First-principles data

monoclinic hafnium oxide (P21/c), Sc_Hf defect, charge +1, spin 1, about C1 symmetry, nucleus: O with 2 Hf at 2.16 to 2.27 Å and 1 Sc at 2.19 Å, 2.72 Å from the atom with the most spin by PBEsol on HSE06 geometries (remark: a lower, rearranged state exists) → isotropic ¹⁷O HFCC -14.3 MHz, A_dip(¹⁷O) (A∥ = A_iso + 2A_dip) -31.0 MHz, ¹⁷O quadrupole coupling constant -6.40 MHz, local spin population from Voronoi analysis 0.581 electrons
F/W(100) with 15.0 F atoms nm⁻² adsorbed on the originally clean surface, reaction 1/2 F2(g) → F(surface), cell area 0.80 nm² by rev-vdW-DF2//r²SCAN+rVV10 (remark: r2SCAN+rVV10 missed its lab check; r2SCAN+rVV10's magnetism here may be an artefact) → coverage-averaged reaction energy, 0 → this coverage -4.18 eV, mean ΔE_rxn from 10.0 nm⁻² up to this coverage -3.59 eV
Ga dangling bond back-bonded to three N atoms near the interface of SiO2 on the polar faces of GaN, 0.7 Å into the GaN from interface 1, the Ga face, (0001), of GaN against SiO2, total charge 0, reaction: among the atoms of Ga-H + HF, a step that breaks Ga-O and F-H and forms Ga-F and H-H by r²SCAN+rVV10 (remark: one path at one site in one model; a more direct path may be much lower; the H2 is bound to the site; an end point may not be fully relaxed; the top is that of the reactants' approach, before the bond breaks; more than one step, with one saddle converged; not checked against measurements) → transition-state energy relative to the isolated neutral passivated site and gas-phase HF -0.09 eV
GaN (0001) slab carrying 0.75 Cl per top Ga, reaction Ga(NH2)* + Cl* + NH3(g) → Ga(NH2)2* + HCl(g) at a top Ga atom (originally bonded to 3 N and 2 Cl), cell area 1.05 nm² by RPBE//r²SCAN+rVV10 (remark: not checked against measurements; a state may be metastable; the polar slab has an unscreened field) → ΔE of ligand uptake 0.62 eV
pentatitanium trisilicide (Ti5Si3) (P63/mcm), interstitial B diffusion, top of the minimum-energy path for diffusion along [001], 3 Ti and 1 Si in the coordination shell of B by r2SCAN meta-GGA → net Bader charge of boron -1.53 e, V_Bader(B) 16.1 Å³
yttrium-doped wurtzite Al0.67Sc0.33N (16.7% of cation sites), (0001) epitaxial film, biaxial strain of -2%, alloy modelled by one Al24Sc16Y8N48 SQS, spatially uniform P reversal passing through hexagonal BN-like layers by r2SCAN meta-GGA → ferroelectric polarization Ps along c, half of the total reversal 2P_s 105.5 μC/cm2
polar o-Hf0.5Zr0.5O2 with 6.25% of the cations replaced by Lu and 1.56% of the O sites left vacant as compensation, epitaxial constraint: polar phase (001), biaxial strain -2%, orientation of lowest energy for this phase, 1 SQS, Hf15Zr15Lu2O63 by r²SCAN+rVV10 (remark: not checked against measurements) → calculated band gap (counting any defect levels) 3.81 eV
monoclinic ZrO2 (P21/c), Cl on O's site next to interstitial H, charge -1, spin 1/2, on the O site with 3 Zr at a mean 2.09 Å, about C1 symmetry, nucleus: Zr with 6 O at 2.12 to 2.30 Å and 1 Cl at 2.47 Å, with the most spin by DD-PBE0 on HSE06 geometries (remark: hardly checked against measurements for such a metal; the orbital term is left out, and may be large; the isotropic part lacks core polarization) → anisotropic component (A∥ − A_iso)/2 of the ⁹¹Zr hyperfine tensor 11.3 MHz